Calculated properties

An In atom (bonded to 6 O at 2.10 to 2.30 Å) in amorphous In-Ga-Zn-O (In:Ga:Zn = 2:3:1) (no defects, quench #5) was studied in LAK on r²SCAN geometries (remark: such values missed their lab check, which had only other elements; a learned potential made the glass), where its quadrupole coupling C_Q of ¹¹⁵In equals 222 MHz. Y,F-codoped t-Hf0.5Zr0.5O2 (P42/nmc) with 12.5% Y on the cation sublattice and 6.25% F on the anion sublattice (zero stress, one Hf14Zr14Y4O60F4 special quasirandom structure (SQS)) was studied in r²SCAN+rVV10 (remark: the tetragonal cell is distorted, and is tetragonal only on average), where its effective coordination number of Y equals 7.5, its mean bond length of Y equals 2.305 Å, its effective coordination number of Hf equals 6.6, its mean bond length of Hf equals 2.134 Å, its effective coordination number of Zr equals 6.7 and its mean bond length of Zr equals 2.153 Å. the gas-phase reaction Hf(MeCp)2(CH3)2 + cyclo[OSiH2OSiH2OSiH2] → Hf(OSiH2OSiH2OSiH2(cyclo[C(CH3)CHCHCHCH]))(MeCp)(CH3)2 (second reactant: a molecular model of a siloxane ring of three Si; surface modeled: silica) was studied in ωB97M-V//ωB97X-D3(BJ) (remark: another of the model's groups binds in the highest saddle, which may lie too low), where its Eckart tunneling factor at the highest transition state (100 °C) equals 1, its Eckart tunneling factor at the highest transition state (200 °C) equals 1, its Eckart tunneling factor at the highest transition state (300 °C) equals 1 and its Eckart tunneling factor at the highest transition state (400 °C) equals 1. Within RPBE on rescaled r²SCAN geometries, O trapped at a vacancy of Ta in TaB2 (P6/mmm) (O next to 2 B, including the vacancy's formation, O taken from H2O with release of H2, removed Ta referred to the pure element) (remark: not checked against measurements; the real crystal is probably full of vacancies, unlike this ideal one) is found to have a solution energy (without zero-point energy) of 3.37 eV and a solution energy (with zero-point energy from r2SCAN) of 3.19 eV. The Hf_{Al}-Vac_{N} complex in wurtzite AlN (charge -1, spin 1/2, about C1 symmetry, nucleus: Al with 3 N at 1.93 to 1.96 Å, 2.84 Å from the atom with the most spin) was studied in HSE06 (remark: the isotropic part lacks core polarization), where its principal ²⁷Al hyperfine value (smallest in size) equals 173 MHz, its principal ²⁷Al hyperfine value (middle in size) equals 179 MHz and its principal ²⁷Al hyperfine value (largest in size) equals 219 MHz. An O atom (bonded to 1 In and 3 Zn; 3.96 Å from the defect) at an O vacancy holding one H (charge -1; as H on metal; the missing O was bonded to 1 In and 3 Zn; nearest metals Zn at 1.9 Å, Zn at 2.0 Å, Zn at 2.1 Å, In at 2.6 Å and Zn at 3.1 Å) in amorphous In-Zn oxide (In:Zn = 1:5) was studied in LAK on r²SCAN geometries (remark: such values missed their lab check; a learned potential made the glass; metals trap two of the electrons, and in HSE06 such forms are almost never as stable as charge +1), where its quadrupole coupling C_Q of ¹⁷O equals 1.63 MHz. Within r²SCAN, the recoil ejection of Al from the surface of O/Al(111) at a coverage of 7.3 atoms/nm² (Al pushed directly away from the surface along its normal, 8 Al-Al and 2 Al-O bonds holding it, 0.70 Å beneath the uppermost atom, 0.83 nm² cell at 0 K) is found to have a mean length of its Al-Al bonds to the surface (before the kick) of 2.86 Å, a mean length of its Al-O bonds to the surface (before the kick) of 1.82 Å, a Bader charge of the kicked Al (before the kick) of 1.40 e, a mean Bader charge of the Al bonded to it (before the kick) of 0.51 e and a mean Bader charge of the O bonded to it (before the kick) of -1.73 e. The Al_{C}-Mg_{C} complex in C (Fd-3m, cubic) (charge 0, spin 1/2, about Cs symmetry, nucleus: C with 3 C at 1.48 to 1.63 Å, 1 Mg at 1.83 Å and 1 Al at 2.23 Å, 3.02 Å from the atom with the most spin, mean of 2 alike) was studied in r²SCAN on HSE06 geometries (remark: in a test radical the isotropic part was over 25% off the all-electron value), where its isotropic ¹³C hyperfine coupling a equals 20.8 MHz and its axial ¹³C hyperfine coupling b (A∥ = a + 2b) equals 8.77 MHz. Within G0W0@ωB97X-D3(BJ)//ωB97X-D3(BJ), gaseous GeCl3(acac) (name: (acetylacetonato)trichlorogermane) (remark: not checked against measurements) is found to have a binding energy of occupied level 26 (counted from the highest, with levels of like energy grouped) of 25.5 eV, a binding energy of occupied level 27 (counted from the highest, with levels of like energy grouped) of 26.0 eV, a binding energy of occupied level 28 (counted from the highest, with levels of like energy grouped) of 32.5 eV and a binding energy of occupied level 29 (counted from the highest, with levels of like energy grouped) of 33.2 eV. Within r²SCAN ΔSCF on r²SCAN+rVV10 geometries, a C atom (in C4H12NSi; bonded to 3 H and Si; one of 2 alike) of reacted SiMe2(NMe2)2 (split into C4H12NSi (on Ga and O) and C2H6N (on Ga)) on clean β-Ga2O3(010) surface (0.73 nm⁻² coverage) (remark: its lab check passed, but had no case like this; the surface is metastable, as it has a lower form; other products may be lower) is found to have a core-level C 1s binding energy (from the vacuum level of the adsorbate-free surface, calibrated to one measured line) of 290.45 eV. Si2H6 adsorbed on Si-terminated IrSi(011) (b < a < c) precovered with 7.6 Si nm⁻² (1.57 nm² surface supercell) was studied in r²SCAN+rVV10//rev-vdW-DF2 (remark: the same calculation in rev-vdW-DF2 missed its lab check on clean surfaces; an adsorbed state may be short-lived; it may split as it lands; it binds differently on the clean surface), where its change in adsorption energy from the clean surface (positive if weaker) equals 0.07 eV. Within r²SCAN molecular dynamics, the recoil ejection of HfF from the surface of rearranged form of amorphous HfO2 with F (kick along the outward normal to the group HfF as a whole, which has 2 Hf-O and 3 Hf-F bonds to the surface and whose Hf lies 1.90 Å below the highest atom, 1.19 nm² cell at 0 K, one trajectory after a recoil of 17.19 eV, the departing fragment being the kicked atoms with any ligands that hung on them, less any that have broken away) (remark: a learned potential made the glass) is found to have a rise of the departing fragment (at 168.64 fs) of 3.52 Å and a rise of the departing fragment (at 215.41 fs) of 4.02 Å. Within HSE06 ΔSCF, an N atom (bonded to 3 Si at 1.74 to 1.82 Å; 3.4 Å from the defect's centre; 0.7 Å into the amorphous Si3N4 from the interface) at an N vacancy (charge -1; 1.2 Å into the amorphous Si3N4 from the interface) in a stack of Si3N4 on (111) silicon (remark: atoms' shifts narrowly missed their lab check; one small model of the interface) is found to have a core-level N 1s binding-energy shift (relative to the mean line inside the amorphous Si3N4 without the defect) of -1.04 eV. Within r²SCAN+rVV10, one H2O molecule in amorphous GeSe2 (at one cell's lowest site, centred 3.13 Å from the nearest atom of the undisturbed glass, closest contact H to Se 2.61 Å) (remark: not checked against measurements; a learned potential made the glass) is found to have a solution energy (from the free gas, negative if bound) of -0.54 eV and a zero-point correction to the solution energy of 0.05 eV. Bi on S's site in zinc-blende ZnS (F-43m) was studied in r²SCAN, where its distance from the Bi atom to its nearest neighbour, Zn (charge +2) equals 2.83 Å and its displacement of the Bi atom from the lattice site (charge +2) equals 0.02 Å. the CHCHCHCCHCH* + O* → CHCHCCHCHC* + OH* step on the (100) surface of Rh was studied in r²SCAN+rVV10//rev-vdW-DF2 (remark: not checked against measurements), where its reaction energy (each species adsorbed separately) equals -0.18 eV. Within r²SCAN, a Ga atom (bonded to 5 O and 1 H; to 5 O without the defect; 2.10 Å from the defect) at an O vacancy with two H 3.5 and 4.1 Å away (charge 0; as two H on metals; the missing O was bonded to 1 In and 2 Ga; the metals nearest to the vacant site are Ga at 2.0 Å, In at 2.0 Å, Ga at 2.3 Å, In at 3.0 Å and In at 3.5 Å) in amorphous In-Ga oxide (In:Ga = 1:2) (remark: such values missed their lab check; a learned potential made the glass) is found to have a quadrupole coupling C_Q of ⁷¹Ga of -21.3 MHz and a field-gradient asymmetry η of 0.69. the gas-phase protolysis RuCl4 + (CH3)3CNH2 → Ru((CH3)3CNH)Cl3 + HCl was studied in ωB97M-V//ωB97X-D3(BJ) (remark: this method missed its lab check on activation energies; a ground state's spin is unsure), where its activation enthalpy at 298 K (from separated reactants, singlet path) equals 22.4 kJ/mol. Within r²SCAN with HSE06 band edges, a Sr_{Al} center in ordered In0.5Al0.5P (P-4m2, tetragonal) (under the most favourable growth conditions for the dopant, Δμ_Sr = -2.39 eV and Δμ_Al = -1.25 eV relative to the elemental phases) (remark: not converged with the cell's size; the defect may not keep this charge in a larger cell; not checked against measurements) is found to have a formation energy with Fermi level at valence band top (charge +1) of 3.14 eV. Within r²SCAN+rVV10, the band of the Mo-O stretch of O bonded to Ge and Mo (one mode per cell) at the reacting site after the step MoO2Cl2 → MoO2Cl* + Cl* on clean Ge(100)-p(2×2) with buckled dimers (1.3 nm² supercell) (remark: not checked against measurements; the product may have lower forms) is found to have an infrared intensity (per cell, field normal to the surface) of 0.0 km/mol. Within transition-state theory with Eckart tunneling on ωB97M-V//ωB97X-D3(BJ), gas-phase H2O activation by IrCl3 through oxidative addition to yield IrH(OH)Cl3 (remark: this method missed its lab check on rates; may be far slower at low pressure; the pair may be trapped as a complex; strong spin-orbit coupling is left out) is found to have a log10 of the reaction probability per collision (100 °C, high-pressure limit) of -13.6, a log10 of the reaction probability per collision (200 °C, high-pressure limit) of -11.7, a log10 of the reaction probability per collision (300 °C, high-pressure limit) of -10.4 and a log10 of the reaction probability per collision (400 °C, high-pressure limit) of -9.5. A Co_{i} center in ordered PbZr0.5Ti0.5O3 (R3m, rhombohedral) was studied in r²SCAN (remark: this charge state isn't settled), where its Bader charge of the Co atom (defect charge -1) equals 0.21 e. The reaction SbH2* → SbH* + H* (decomposition of an adsorbed fragment; the group's H moves to a surface Si atom that is three or more bonds from its site, and its Sb atom bonds to a surface Ge atom that is two bonds from its site) at the two atoms of one dimer (Si-SbH2 and Si-H) on otherwise clean Si0.5Ge0.5(001)-2×1, strained to the lattice of Si (−2.0%) (2.36 nm² cell) was studied in r²SCAN+rVV10 (remark: a bare dimer is flat rather than buckled in some state; its electronic state is in doubt; one random arrangement of the alloy), where its zero-point correction to the activation barrier equals -0.08 eV. The reaction B(C2H5)3(g) → B(C2H5)2* + C2H5* (dissociative adsorption; B(C2H5)2 goes to the N atom and C2H5 to the Ga atom) at two top atoms that face each other across a trough (bare Ga and bare N) on clean GaN (10-10) (surface cell area 1.32 nm²) was studied in r²SCAN+rVV10, where its length of the new B-N bond in the product equals 1.49 Å and its length of the new C-Ga bond in the product equals 1.99 Å.